crystal	symmetry	system	theory	remark	result
Sc4CSe3	Cmmm	neutral V_{Sc} (12-fold site), 32 atoms per supercell, pure elements as reference	r²SCAN+SOC	doubtful: it includes the strain energy of another functional's geometry	ΔEf 1.95 eV
NbPd5Zn	P4/mmm	-	r²SCAN	-	lattice parameter a 3.981 Å; unit cell dimension c 6.910 Å
AuCu4	Immm	-	PET-OMat-S (machine-learned potential)	-	bulk modulus K 141 GPa
PrMn2Ge2	I4/mmm	(100) surface, 3.9 Å thick	PBEsol+SOC	-	electronic DOS in a window of about ±0.2 eV centered on the Fermi energy 1.974 states/eV per atom; largest single-site spin moment (m_max) 2.891 μ_B; max. abs. orbital moment on a single atom 1.488 μ_B